{"compound": "4H-CSi", "space_group": "P6_3mc, no. 186", "system": "Mg-on-C substitution, 4H phase, quasicubic C site, charge-neutral, Mg displaced into an interstitial–vacancy-like configuration", "method": "HSE06 (partly with r2SCAN force constants) + T-matrix", "remark": "not checked against measurements; from a small supercell, whose images affect the defect strongly", "phonon-scattering resonance frequency f_res [THz]": 5.6}